Simulation summary

GGA-PBEsol gives a neutral Zr-on-Ti antisite in Zr3Ti2N5 (I4/mmm) (50-atom cell, from the pure elements) an E_form of -0.29 eV.
vdW-DF-C09 predicts that a neutral Sb-site vacancy in ordered GaP0.25As0.5Sb0.25 (P-4m2) (supercell size: 32 atoms, reference: pure elements) (remark: doubtful: it includes the strain energy of another functional's geometry) has an E_form of 2.27 eV.
r2SCAN+SOC predicts that a neutral C interstitial in Au3In (Pm-3m) (32-atom cell, Au-rich) (remark: doubtful) has an E_form of 3.72 eV.
GGA-PBEsol gives a neutral Sn-on-Zn antisite defect (next to 2 Sn and 2 Zn) in Sr2Zn5Sn3 (P4mm) (supercell size: 30 atoms, reference: pure elements) an E_form of 0.07 eV.
PET-OMat-S (machine-learned potential) gives a neutral N interstitial in Co2Sb3 (R-3c) (30-atom cell, Co-rich) an E_form of 1.43 eV.
SevenNet-l3i5 (machine-learned potential) predicts that a neutral H interstitial in CuAl4 (I4/mmm) (25-atom cell, Al-rich) has an E_form of 0.20 eV.
PET-OMat-S (machine-learned potential) predicts that a neutral Sn-site vacancy in Sr3PtIn3Sn2 (P31m) (supercell size: 27 atoms, reference: pure elements) has an E_form of 0.94 eV.
HSE predicts that a neutral Co vacancy in W2Ru3Co3 (P-6m2) (24-atom cell, from the pure elements) (remark: doubtful: it includes the strain energy of another functional's geometry) has an E_form of 1.88 eV.
HSE gives a neutral Ga interstitial in Ba3Ru4Ga4 (I-42m) (33-atom cell, from the pure elements) (remark: doubtful: it includes the strain energy of another functional's geometry) an E_form of 1.34 eV.
GGA-PBEsol predicts that a neutral interstitial Cu atom in Mg2Zn4S5Se (Cm) (supercell size: 36 atoms, reference: pure elements) has an E_form of 2.63 eV.
r2SCAN+rVV10 predicts that a neutral O-site vacancy (3-fold site) in SrFeO2Cl (C2/m) (supercell size: 30 atoms, reference: pure elements) (remark: not the ground state; doubtful: it includes the strain energy of another functional's geometry) has an E_form of 3.64 eV.
HSE gives a neutral Mo-site vacancy (next to 4 Mo and 4 Ta) in Ta2Mo3 (R-3m) (supercell size: 35 atoms, chemical potential limit: Ta-rich) (remark: doubtful: it includes the strain energy of another functional's geometry) an E_form of 4.31 eV.
optB88-vdW gives a neutral Mg-site vacancy (site 3 of 3) in CaMg6ZnO8 (P4/mmm) (supercell size: 32 atoms, reference: pure elements) (remark: doubtful: it includes the strain energy of another functional's geometry) an E_form of 8.10 eV.
SevenNet-l3i5 (machine-learned potential) gives a neutral As-site vacancy (site 2 of 3) in In5GaP3As3 (Cm) (supercell size: 36 atoms, reference: pure elements) an E_form of 2.27 eV.
HSE predicts that a neutral N interstitial in Mg4ZrNb3N8 (R-3m) (32-atom cell, from the pure elements) (remark: doubtful: it includes the strain energy of another functional's geometry) has an E_form of 3.23 eV.
PET-OMat-S+D3(BJ) (machine-learned potential) predicts that a neutral Bi-site vacancy (site 2 of 5) in Bi5SbSe2Te7 (P1) (supercell size: 30 atoms, reference: pure elements) has an E_form of 2.01 eV.
HSE predicts that a neutral Sb vacancy (5-fold site) in Sr2IrRh4Sb3 (P-4m2) (30-atom cell, from the pure elements) (remark: doubtful: it includes the strain energy of another functional's geometry) has an E_form of 3.57 eV.
r²SCAN gives a neutral O-site vacancy (site 3 of 6) in K2Cu3Se4O12 (P-1) (supercell size: 42 atoms, reference: pure elements) an E_form of 2.09 eV.
MACE-MPA-0 (machine-learned potential) predicts that a neutral In-site vacancy (site 3 of 5) in In5AlN5As (P1) (supercell size: 24 atoms, reference: pure elements) has an E_form of 3.77 eV.
LDA gives a neutral Pd-site vacancy in CaPtPdGa2 (I-4m2) (supercell size: 25 atoms, reference: pure elements) (remark: doubtful: it includes the strain energy of another functional's geometry) an E_form of 1.45 eV.
PET-OMAD-S (machine-learned potential) predicts that a neutral Ir-site vacancy in Hf2Cr3Ir (P6_3/mmc) (supercell size: 36 atoms, reference: pure elements) has an E_form of 4.44 eV.
GGA-PBEsol predicts that a neutral Sb-site vacancy (next to 4 Ga) in InGa5As3Sb3 (Pm) (supercell size: 24 atoms, reference: pure elements) (remark: doubtful) has an E_form of 2.34 eV.
OFR2 predicts that a neutral interstitial C atom in Pd3AgZn (C2/m) (supercell size: 30 atoms, reference: pure elements) (remark: doubtful: it includes the strain energy of another functional's geometry) has an E_form of 1.52 eV.
LDA gives the neutral Bi self-interstitial in CoCuSnBi (P3m1) (supercell size: 36 atoms, reference: pure elements) (remark: doubtful: it includes the strain energy of another functional's geometry) an E_form of 1.53 eV.